{"compound": "diamond:As (Fd-3m host, 3.12% As occupancy of the C sites, 5.5×10²¹ dopants per cm³)", "system": "without spin-orbit coupling, periodic arrangement of neutral dopant atoms, undoped bulk r2SCAN cell dimensions", "method": "r2SCAN meta-GGA", "remark": "not checked against measurements", "band velocity at the Fermi surface normalized to the undoped band's (corrected for the dopant array's band folding)": 0.95, "spectral weight of the unfolded band at the Fermi surface [%]": 92, "contribution of arsenic orbitals to the band on the Fermi surface (FS) [%]": 14, "percentage contribution of the replaced atom to the undoped band at the Fermi level [%]": 3.1}
{"compound": "a-Ga-Zn-O (cation ratio Ga:Zn = 1:1)", "system": "Ga atom (bonded to 4 O; 3.36 Å from the defect) at interstitial H (charge -1; as H on metal; nearest metals Zn at 1.6 Å, Zn at 1.8 Å, Ga at 3.1 Å, Ga at 3.2 Å and Zn at 3.3 Å)", "method": "r2SCAN meta-GGA", "remark": "such values missed their lab check; a learned potential made the glass; usually not the lowest form at this charge", "⁷¹Ga C_Q [MHz]": 16.2, "electric field gradient asymmetry parameter": 0.86}
{"compound": "β-phase Si3N4 (10-10) surface with areal densities of 4.5 NH2/nm² and 4.5 NH/nm²", "system": "band of the Si-N stretch of NH2 bonded to Si (2 modes per cell) at the reacting site after the step N-H* + Hf(NMe2)4 → N-Hf(NMe2)3* + HNMe2, 1.3 nm² supercell", "method": "r2SCAN+rVV10", "remark": "the product may have lower forms", "bond length averaged over the stretching bonds [Å]": 1.733, "bond-parallel Cartesian force constant k∥ between the two bonded atoms [eV/Å²]": 19.4, "relative contribution of the named vibration to the band [%]": 79}
{"compound": "ordered In0.25Al0.75P", "space_group": "P-43m", "system": "substitutional Cr impurity at the In site, alloy with an ordered atomic arrangement", "method": "DD-RSH-CAM", "remark": "this method missed its lab check on levels", "free-to-bound emission linewidth at 300 K (electron capture in charge state 0) [eV]": 0.30}
{"compound": "amorphous Ga-Zn oxide (Ga:Zn = 2:1)", "system": "O atom (bonded to 1 Ga and 2 Zn at 1.81 to 1.93 Å), defect-free, quenched sample 6", "method": "LAK on r2SCAN geometries", "remark": "such values missed their lab check; a learned potential made the glass", "NQCC C_Q for ¹⁷O [MHz]": 4.77}
{"compound": "gallium nitride (GaN)", "system": "substitutional P impurity at the N site paired with a substitutional P impurity at the N site, charge +2, Cs symmetry, local vibrational mode: the highest of 4, mainly a stretch of Ga-P, in a phonon gap", "method": "r2SCAN meta-GGA", "remark": "its lab check passed, but had no case like this", "harmonic frequency [cm^-1]": 480}
{"compound": "polar orthorhombic (Pca21) Hf0.5Zr0.5O2 with Ca on 6.25% of the cation sites and compensating vacancies on 3.12% of the O sites", "system": "(111) film, in-plane biaxial strain 0%, a single quasi-random Hf15Zr15Ca2O62 configuration, best (lowest) unconstrained path found for reversing P in 32 f.u.", "method": "DFT-LDA", "remark": "not checked against measurements", "switching barrier Eb [meV per formula unit]": 28.2}
{"compound": "gas-phase dissociative electron attachment e⁻ + TaCl4(Me-amd) → TaCl3(Me-amd)⁻ + Cl", "system": "Me-amd: N,N'-dimethylacetamidinato", "method": "ωB97M-V//ωB97X-D3(BJ)", "remark": "not checked against measurements; a ground state's spin is unsure; spin-contaminated", "thermochemical onset at 0 K [eV]": 2.67}
{"compound": "(101) face of α-cristobalite (SiO2) bearing 4.9 single silanols (≡Si–OH) per square nanometre", "system": "reaction O-H* + GeH4 → O-GeH3* + H2 (first ligand exchange), 1.63 nm² surface cell", "method": "HSE06-D3(BJ)//r2SCAN+rVV10", "remark": "r2SCAN+rVV10 missed its lab check on barriers", "E_act (adsorbed reactants → TS) [eV]": 2.04, "E(TS) − E(separated reactants) [eV]": 1.77, "reverse activation energy relative to the adsorbed products [eV]": 2.06, "overall barrier for reaction and desorption, taken as the largest uphill energy difference from any earlier to any later state [eV]": 2.04}
{"compound": "distorted cubic TaN(100) without adsorbates", "system": "surface Ta atom (bonded to 4 N, and to Cl of the adsorbate; 0.1 Å above the adsorbate-free surface's top heavy atom) beside reacted SiCl2 (split into ClSi (on N and Ta) and Cl (on Ta)), areal coverage of 0.65 per square nanometer", "method": "r2SCAN ΔSCF on r2SCAN+rVV10 geometries", "remark": "its lab check passed, but had no case like this; the thin slab distorts; the surface is metastable, as it has a lower form; includes a rearrangement of the slab; the slab is probably too thin, so it may be 0.4 eV off; other products may be lower", "ΔBE(Ta 4f7/2) vs. the substrate peak [eV]": 0.10, "Ta 4f7/2 BE shift from the substrate line (initial-state part only) [eV]": 0.01, "Ta 4f7/2 XPS shift due to final-state effects, measured from the substrate's own peak [eV]": 0.09}
{"compound": "m-zirconia", "system": "substitutional Al impurity at the Zr site paired with H at an interstitial site, charge -1, spin 1/2, about C1 symmetry, nucleus: Zr with 7 O at 2.03 to 2.31 Å, 3.92 Å from the atom with the most spin", "method": "PBEsol on HSE06 geometries", "remark": "hardly checked against measurements for such a metal; this charge is never the stable one; the orbital term is left out, and may be large; the isotropic part lacks core polarization", "axial hyperfine parameter b of ⁹¹Zr (defined by A∥ = a + 2b) [MHz]": 1.34}
{"compound": "monolayer MoS2, with one top S in 16 missing", "system": "etch step CH3F(g) → CH3 (near the surface, with no covalent bond to it) + F (on 2 Mo) (CH3F breaking its C-F bond), 1.40 nm² cell", "method": "transition-state theory on HSE06-D3(BJ)//r2SCAN+rVV10", "remark": "not checked against measurements", "log₁₀ of the barrier-crossing rate (s⁻¹ per free site) from the gas phase at 25 °C and 1 Torr": -14.0, "log₁₀ of the barrier-crossing rate (s⁻¹ per free site) from the gas phase at 250 °C and 1 Torr": -6.6, "log₁₀ of the barrier-crossing rate (s⁻¹ per free site) from the gas phase at 600 °C and 1 Torr": -2.3, "log10 of the rate constant in s⁻¹ for passage from the adsorbed state through the TS at 25 °C": -8.5, "log10 of the rate constant in s⁻¹ for passage from the adsorbed state through the TS at 250 °C": 0.2}
{"compound": "reaction Rh(C2H4)2(acac)* + O* → Rh(C2H4)2* + CH3C(O)2CHC(CH3)O* on Rh(100)", "system": "acac: acetylacetonate", "method": "harmonic transition-state theory on optB88-vdW//rev-vdW-DF2", "remark": "the same calculation in rev-vdW-DF2 missed its lab check on barriers; only an estimate, as no saddle converged", "log10 of the forward rate constant in site⁻¹ s⁻¹ at 200 °C and unit coverages": -5.4, "log10 of the forward rate constant in site⁻¹ s⁻¹ at 300 °C and unit coverages": -2.2, "log10 of the forward rate constant in site⁻¹ s⁻¹ at 400 °C and unit coverages": 0.1, "log₁₀(k_−1/s⁻¹), reverse step, per site with θ = 1 for each reacting adsorbate, T = 300 °C": -3.7}
{"compound": "amorphous In-Ga-Zn oxide (In:Ga:Zn = 1:3:6)", "system": "O atom (neighbours Ga at 1.89 Å (which has 3 O), Zn at 1.96 Å (4 O), Zn at 2.10 Å (4 O), In at 2.20 Å (5 O); H at 2.17 Å; 1.71 Å from the defect) at an O vacancy holding one H (charge 0; as H on metal; the missing O was bonded to 1 In, 2 Ga and 1 Zn; nearest metals Zn at 1.7 Å, Ga at 1.9 Å, Ga at 2.3 Å, In at 2.7 Å and Ga at 3.2 Å)", "method": "LAK on r2SCAN geometries", "remark": "a learned potential made the glass; it may ionize in a larger cell; this form is never the stable one in HSE06", "s-like net spin within the atom's PAW radius [electrons]": 0.009, "p spin population ρp inside the atom's PAW sphere [electrons]": 0.067}
{"compound": "MgCp2 adsorbed on bare monoclinic HfO2(-111)", "system": "not dissociated, surface concentration 0.76E14 cm-2", "method": "r2SCAN+rVV10", "remark": "partly dissociated, with a bond stretched by over 18%", "shortest adsorbate–surface C–Hf distance [Å]": 2.57, "shortest adsorbate–surface Mg–O distance [Å]": 1.92, "maximum adsorption-induced Mg–C bond length change [Å]": 1.538, "largest change in C-C bond length on adsorption [Å]": -0.020}
{"compound": "molybdenum disilicide (MoSi2)", "space_group": "P6222", "system": "C40-type structure, fully relaxed shear deformation in the (11-21)[1-100] system", "method": "r2SCAN meta-GGA", "remark": "not checked against measurements; treated as a metal, though r2SCAN gives it a small gap", "engineering shear strain γ at the ideal shear strength [%]": 21}
{"compound": "Al on the Si site at the tetragonal MoSi2(110)/Ti(0001) coincidence interface", "system": "replacing the most compressed Si, coverage one solute atom per 0.71 nm², 4:9 matching of surface cells, rotation 0.1°, Ti strain 2.8% and 2.5%", "method": "r2SCAN meta-GGA", "remark": "not checked against measurements; an idealized interface, with no sites tried inside the Ti; a lower structure may exist", "E_seg relative to a substitutional site in bulk MoSi2 (negative if bound) [eV]": 0.64}
{"compound": "initially clean, unterminated 4H-SiC(11-20) after adsorbing 11.2 nm⁻² of Cl", "system": "reaction Cl(g) → Cl(surface), surface unit cell of 1.07 nm²", "method": "r2SCAN+rVV10", "remark": "this method missed its lab check on metals; a rebuilt layer, which a real surface needn't reach", "mean energy of reaction for building up this coverage from zero [eV]": -3.34}
{"compound": "rhombohedral LaAlO3", "space_group": "R-3c", "system": "Sc on Al's site, net spin 1 μB at charge +1 and 0 μB at charge 0", "method": "DD-r2SCAN", "remark": "from an extrapolated curve; such barriers missed their lab check, and real ones can be far lower", "classical hole-capture energy barrier from the crossing of the configuration-coordinate curves, initial charge 0 [eV]": 0.06, "nonradiative hole capture barrier in the Marcus approximation, charge state 0 before capture [eV]": 0.08}
{"compound": "bare AlN(10-10)", "system": "N atom (in C2H6N; bonded to H and 2 C, and to Al of the surface) of reacted Sn(NMe2)4 (split into C4H12N2Sn (on Al and N), C2H6N (on Al and N) and C2H6N (on Al)), coverage 0.59 per nm²", "method": "r2SCAN on r2SCAN+rVV10 geometries", "remark": "other products may be lower", "ground-state Bader charge of N [e]": -1.29, "Bader charge of N with the core hole (hole charge included) [e]": -1.26, "Bader electron gain ΔN of the adsorbate in response to core ionization (overestimates the transferred charge)": 0.28}
{"compound": "clean (110)-oriented tungsten surface", "system": "one impact of a neutral 50 eV Ar atom, θi = 75° from the normal, impact parameters b1 = 1.79 Å and b2 = 1.24 Å (both top-layer W), Ts = 0 K, at F_max on the projectile", "method": "r2SCAN+rVV10 on r2SCAN geometries", "remark": "not checked against measurements; one trajectory, not a mean", "E_pot − E_pot(slab at rest, projectile at ∞) [eV]": 2.88}
{"compound": "BaF2 surface with (111) orientation", "system": "reaction Ba* + F* + SiCl4(g) → BaCl* + SiFCl3(g) at a top Ba atom (originally bonded to 7 F), surface unit cell of 1.48 nm²", "method": "HSE06-D3(BJ)//r2SCAN+rVV10", "remark": "not checked against measurements", "reaction energy for uptake of the ligand [eV]": -0.88}
{"compound": "diamond-cubic Ge", "space_group": "Fd-3m", "system": "P on Ge's site next to a vacancy of Ge, net spin 1 μB at charge 0 and 0 μB at charge -1", "method": "DD-r2SCAN", "remark": "the spin is unsure; depends on the cell's size", "ΔQ (0/-1) [amu^½ Å]": 2.49, "max. atomic displacement, 0/-1 [Å]": 0.21}
{"compound": "ZnEt2 adsorbed on bare amorphous Al2O3", "system": "not dissociated, surface concentration 0.90E14 cm-2", "method": "RPBE-D3//r2SCAN+rVV10", "remark": "not checked against measurements; one small patch, and a learned potential made the glass; at best metastable, as a reacted form is lower in r2SCAN+rVV10; a bond of the surface opens", "adsorption energy, negative when adsorption is favourable [eV]": -1.20}